Computed values

DFT-PBEsol gives Ni replacing Mn (NiMn) in KMnF3 (potassium manganese fluoride) (Pnma) (sublattice concentration 1/8) (remark: not the ground state; doubtful: the moment doesn't fit the electron count, so bands are partly filled on this k-mesh) a net spin magnetization integrated over the cell of 36.63 μ_B and a maximum local spin moment of 4.317 μ_B.
DFT-PBEsol predicts that Er replacing Mo (ErMo) in MgMoN2 (magnesium molybdenum nitride) (P63/mmc) (sublattice concentration 1/8) (remark: doubtful) has a net spin magnetization integrated over the cell of 3.441 μ_B and a maximum local spin moment of 2.891 μ_B.
DFT-PBEsol predicts that O replacing F (OF) (2-fold site) in RbKAlF5 (rubidium potassium aluminum fluoride) (Pmmm) (sublattice concentration 1/20) has a net spin magnetization integrated over the cell of 1 μ_B and a maximum local spin moment of 0.701 μ_B.
HSE06+D3(BJ) gives neutral antisite S on the Se sublattice (S_Se) (site 7 of 7) in Pt2SSe7V2 (Pm) (cell size N_atoms = 24) a net spin magnetization integrated over the cell of 4 μ_B and a maximum local spin moment of 1.368 μ_B.
DFT-r2SCAN gives In substituting for Hf in cotunnite HfO2 (Pnma) (1 in 8) a net spin magnetization integrated over the cell of 0.968 μ_B and a maximum local spin moment of 0.107 μ_B.
LDA+U predicts that Co substituting for Zn in ilmenite-type ZnSnO3 (R-3) (25% Co) has a net spin magnetization integrated over the cell of 3 μ_B and a maximum local spin moment of 2.632 μ_B.
PBEsol+SOC gives a manganese dopant on an yttrium site in Y2C3N6 (#12) (with 25% manganese) a net spin magnetization integrated over the cell of 3.999 μ_B, a maximum local spin moment of 3.767 μ_B and a maximum absolute local orbital moment of 0.015 μ_B.
AK13 predicts that Sb replacing Se (SbSe) in HgK2SeTe (P21/m) (sublattice concentration 1/6) has a net spin magnetization integrated over the cell of 1 μ_B and a maximum local spin moment of 0.359 μ_B.
DFT-PBEsol gives a neutral Ca vacancy (site 2 of 2) in Ca4MgS5 (Immm) (30-atom cell) (remark: doubtful) a net spin magnetization integrated over the cell of 0.162 μ_B and a maximum local spin moment of 0.016 μ_B.
DFT-PBEsol predicts that neutral antisite Cu on the In sublattice (CuIn) in GdCu4In intermetallic (F-43m) (cell size N_atoms = 24) (remark: doubtful) has a net spin magnetization integrated over the cell of 28.55 μ_B and a maximum local spin moment of 6.808 μ_B.
DFT-r2SCAN gives Se replacing Cl (SeCl) in Br2Cl4GeRb2 (I4/mmm) (sublattice concentration 1/16) a net spin magnetization integrated over the cell of 1 μ_B and a maximum local spin moment of 0.521 μ_B.
AM05 predicts that a neutral Ag vacancy in Ca4AuAgN2 (Pm) (32-atom cell) (remark: doubtful: the moment doesn't fit the electron count, so bands are partly filled on this k-mesh) has a net spin magnetization integrated over the cell of 0.625 μ_B and a maximum local spin moment of 0.017 μ_B.
DFT-r2SCAN predicts that neutral antisite Al on the Sn sublattice (AlSn) (site 3 of 4) in ZrMn6AlSn5 intermetallic (P-6m2) (cell size N_atoms = 39) (remark: doubtful) has a net spin magnetization integrated over the cell of 41.19 μ_B.
PBEsol+SOC predicts that Be substituting for In in CdIn2O4 (I41/amd) (1 in 8) has a net spin magnetization integrated over the cell of 0.999 μ_B, a maximum local spin moment of 0.217 μ_B and a maximum absolute local orbital moment of 0.003 μ_B.
OFR2 predicts that the neutral B self-interstitial (B_i) in rhombohedral BN (cell size N_atoms = 50) has a net spin magnetization integrated over the cell of 1 μ_B and a maximum local spin moment of 0.236 μ_B.
r2SCAN+D3(BJ) gives Cd replacing Ti (CdTi) in geikielite (MgO3Ti) (Cd doping level: 12.5%) a net spin magnetization integrated over the cell of 2 μ_B and a maximum local spin moment of 0.362 μ_B.
BEEF-vdW predicts that Si replacing P (SiP) (site 1 of 2) in AsMg2P3Sn2 (C2) (sublattice concentration 1/12) has a net spin magnetization integrated over the cell of 0.999 μ_B and a maximum local spin moment of 0.202 μ_B.
HISS predicts that Nb substituting for Ga in delafossite CuGaO2 (R-3m) (25% Nb) has a net spin magnetization integrated over the cell of 2 μ_B.
TASK predicts that Hg replacing Al (HgAl) (site 2 of 4) in kyanite (Al2O5Si) (P-1) (sublattice concentration 1/8) has a net spin magnetization integrated over the cell of 0.997 μ_B and a maximum local spin moment of 0.288 μ_B.
TPSSh gives a neutral Al vacancy defect (VAl) (site 1 of 2) in In2AlN3 (indium aluminum nitride) (R3) (cell size N_atoms = 24) a net spin magnetization integrated over the cell of 3 μ_B and a maximum local spin moment of 0.570 μ_B.
DFT-r2SCAN predicts that As substituting for O in scheelite-type CaMoO4 (I41/a) (1 in 16) has a net spin magnetization integrated over the cell of 1 μ_B and a maximum local spin moment of 0.358 μ_B.
DFT-HSE06 gives a neutral Mn vacancy defect (VMn) in Na2MnSnO4 (sodium manganese tin oxide) (P2/m) (cell size N_atoms = 32) a net spin magnetization integrated over the cell of 13 μ_B and a maximum local spin moment of 4.541 μ_B.
DFT-PBEsol gives Cu replacing Cd (CuCd) in Cd3Zn4Se7 (cadmium zinc selenide) (R3) (sublattice concentration 1/6) (remark: doubtful) a net spin magnetization integrated over the cell of 0.341 μ_B and a maximum local spin moment of 0.086 μ_B.
r2SCAN+D3(BJ) gives Ba replacing Ca (Ba_Ca) in CaV2O5 (calcium vanadium oxide) (P21/m) (sublattice concentration 1/4) a net spin magnetization integrated over the cell of 0.000 μ_B and a maximum local spin moment of 0.768 μ_B.
r2SCAN+D3(BJ) predicts that Al replacing Sn (AlSn) (site 2 of 2) in TiSn4S10 (titanium tin sulfide) (P-3m1) (sublattice concentration 1/16) has a net spin magnetization integrated over the cell of 0.999 μ_B and a maximum local spin moment of 0.092 μ_B.
r2SCAN+rVV10 gives As replacing S (AsS) (site 1 of 2) in Cd7S4Se3 (R3) (sublattice concentration 1/8) (remark: doubtful) a net spin magnetization integrated over the cell of 1 μ_B and a maximum local spin moment of 0.173 μ_B.
r2SCAN+D3(BJ) predicts that a neutral O vacancy defect (Va_O) (site 1 of 10) in TaNbV2O10 (tantalum niobium vanadium oxide) (P1) (cell size N_atoms = 28) has a net spin magnetization integrated over the cell of 2 μ_B and a maximum local spin moment of 0.777 μ_B.
TPSS predicts that neutral antisite S on the Hg sublattice (SHg) in BeCdHgS3 (beryllium cadmium mercury sulfide) (P3m1) (cell size N_atoms = 24) has a net spin magnetization integrated over the cell of 2 μ_B and a maximum local spin moment of 0.465 μ_B.
DFT-PBEsol predicts that Pb replacing Ta (PbTa) (next to 4 N and 2 O) in NOTa (C2/m) (sublattice concentration 1/16) has a net spin magnetization integrated over the cell of 0.998 μ_B and a maximum local spin moment of 0.210 μ_B.
HSE06+D3(BJ) gives neutral antisite Ti on the Te sublattice (TiTe) (site 3 of 3) in Pt2Se3Te3Ti (P3m1) (cell size N_atoms = 36) a net spin magnetization integrated over the cell of 0.398 μ_B and a maximum local spin moment of 0.305 μ_B.
PBEsol+U gives Se replacing vanadium (Se_V) in scheelite O4ScV (sublattice concentration 1/8) a net spin magnetization integrated over the cell of 1 μ_B and a maximum local spin moment of 0.952 μ_B.
mBEEF gives O replacing N (ON) in pyrite-type GeN2 (sublattice concentration 1/16) a net spin magnetization integrated over the cell of 1 μ_B and a maximum local spin moment of 0.569 μ_B.